Computed values

Crystal	Symmetry	Case	Functional	Remark	Result
TiRuNi3Al3	#38	-0.8% axial strain in the [100] direction	GGA-PBEsol	-	cell volume per atom 12 Å^3/atom
C2H7NS	#9	-	rVV10	-	orientationally averaged effective hole mass (harmonic average) 1.310 m₀
Co6Ga5Al	Cmmm	-	GGA-PBEsol	without LO-TO splitting	highest Γ-point phonon frequency 340 cm^-1
IrNiAg3Pt2	Cm	on the lattice of IrNiCu2Ag3	GGA-PBEsol	-	DOS near EF (about ±0.2 eV) 1.078 states/eV per atom; spin polarization near EF -25.03 %; highest spin magnetic moment among all atomic sites 0.557 μB
Ga2Al5As4Bi3	R3m	-	PET-OMAD-S (machine-learned potential)	-	Hill shear modulus 24.69 GPa; polycrystalline Young's modulus (Hill) 63.93 GPa; c11 85.95 GPa; c12 34.44 GPa; c13 31.50 GPa; c33 101.0 GPa
HfZnBi	#139	-	vdW-DF	-	DOS near EF (about ±0.2 eV) 0.454 states/eV per atom
Pd2Si	#194	under 5 GPa	r²SCAN	-	DOS near EF (about ±0.2 eV) 0.405 states/eV per atom
SnS2	-	sheet	HSE	-	theoretical direct band gap 2.732 eV
ordered Cs0.5K0.5GeH3	#6	-	HSE	-	cell volume per atom 20 Å^3/atom
Ir2InB	#63	-	r²SCAN	-	maximum first-shell bond length around indium 2.936 Å
Mn4FePtNi4	#99	-	GGA-PBEsol	doubtful: a reported test of magnetic order or of stability may not show what is said of it	total magnetic moment per atom 2.0 μB/atom
Zr6AgAu	#200	-	r²SCAN	-	density ρ 8.378 g cm⁻³; average nearest-neighbour interatomic distance 2.831 Å; unit cell dimension a 5.528 Å; Zr-site bond length averaged over the 14 nearest neighbours 3.212 Å